pre-reactive complex for the protonolysis reaction AlF3 + PH3 → Al(PH2)F2 + HF in the gas phase, calculated as a singlet; ωB97X-D3(BJ); H–F separation for the bond created by the reaction 3.68 angstrom; bond order (Mayer) of the H–F bond formed on going from reactants to products 0.00
pre-reactive complex for the protonolysis reaction Hf(OH)3F + H2O → Hf(OH)4 + HF in the gas phase, calculated as a singlet; ωB97X-D3(BJ); H–F separation for the bond created by the reaction 3.54 angstrom; bond order (Mayer) of the H–F bond formed on going from reactants to products 0.00
product complex of the gas-phase protolysis IrF6 + CH3C(O)OH → Ir(CH3C(O)O)F5 + HF, spin multiplicity 4; ωB97X-D3(BJ); H–F separation for the bond created by the reaction 0.95 angstrom; bond order (Mayer) of the H–F bond formed on going from reactants to products 0.89
product-complex minimum on the gas-phase potential energy surface for the protolysis InFI2 + HI → InI3 + HF, calculated as a singlet; ωB97X-D3(BJ); H–F separation for the bond created by the reaction 0.94 angstrom; bond order (Mayer) of the H–F bond formed on going from reactants to products 0.89